Calculated properties

* InGaZnO4 (amorphous), O atom (bonded to 1 In, 1 Ga and 1 Zn; 3.72 Å from the defect) at interstitial H (charge -1; as H on metal; nearest metals Zn at 1.6 Å, Ga at 1.7 Å, Zn at 3.0 Å, Zn at 3.2 Å and Ga at 3.3 Å): HSE06 on r2SCAN geometries (remark: such values missed their lab check; a learned potential made the glass; usually not the lowest form at this charge) oxygen-17 quadrupolar coupling C_Q 5.31 MHz